Simulation summary

We ran hybrid DFT (HSE06) on Pd2 Sn3 U1 (P6/mmm) (remark: not the ground state) and found that its net magnetization is 0.5 μB per atom.
When 4Hc-tantalum(IV) selenide ((0001) plane strained biaxially by +0.5%) is calculated with HSE06+D3(BJ), the DOS near EF (about ±0.4 eV) is 0.514 states/eV per atom.
We ran hybrid DFT (HSE06) on Au1 S3 Sr1 Y1 (P21/m) and found that its computed Eg^dir is 1.032 eV.
When Al1 Hf2 (I4/mmm) is calculated with hybrid DFT (HSE06), the computed electronic band gap is 0.0 eV.
When Cs2AgAuCl5F (Fmm2) is calculated with DFT-PBEsol, the computed electronic band gap is 0.5 eV.
We ran SCAN on copper aluminum sulfide (P42/m) and found that its me* is 0.58 m0. In the lab, CuAlS2 (I-42d) shows an electron mass of 0.12 m_e (single crystal, exciton reflectivity analysis).
When Ca1 O2 Zn1 (Pmmn) is calculated with HSE06@PBE, the computed electronic band gap is 4.2 eV.
When Cl6 Li2 Ti1 (P-31m) is calculated with r2SCAN+D3(BJ) (remark: doubtful), the me* is 4.36 m0.
When H6 Mg2 Ru1 (Fm-3m) (under an applied pressure of 12 GPa) is calculated with hybrid DFT (HSE06), the computed Eg^dir is 4.705 eV and the hole eff. mass (directional harmonic avg.) is 0.701 m0.
We ran DFT-PBEsol on Ca5 Cr1 Ni2 O8 (P4/mmm) and found that its lowest zone-centre optic mode frequency (negative when imaginary) is -189.4 cm⁻¹.
When Ag1 Ba1 F1 Te1 (P4/nmm) is calculated with DFT-PBEsol, the computed Eg^dir is 1.569 eV.
When Ta2Ir5RuGe4 (I4/mmm) (+1.6% biaxial strain in the (001) plane) is calculated with hybrid DFT (HSE06), the cell volume per atom is 15 Å^3/atom.
When Ag6 Ge1 O8 S1 (I41/amd) ((001) plane strained biaxially by -1%) is calculated with DFT-PBEsol, the energy relative to the unstrained structure is 0.888 meV/atom and the ⟨σ∥⟩ (tension positive) is -0.895 GPa.
We ran hybrid DFT (HSE06) on C4 N1 Nb5 (R-3m) (under an applied pressure of 10 GPa) and found that its computed electronic band gap is 0.0 eV.
We ran DFT (r2SCAN) on Au2 Si2 U1 (I4/mmm) and found that its net magnetization is 0.0 μB per atom.
We ran DFT (r2SCAN) on Ca1 Nb1 S3 (Pm-3m) and found that its computed electronic band gap is 0.0 eV.